TiBi (No. 194), initial structure: NiAs type by HSE06 (remark: doubtful: it includes the strain energy of another functional's geometry) => ΔE relative to the CsCl-type structure -262.6 meV per atom
VNi (No. 166) by RPA@PBEsol (remark: doubtful: it includes the strain energy of another functional's geometry) => ΔE relative to the CsCl-type structure 42.82 meV per atom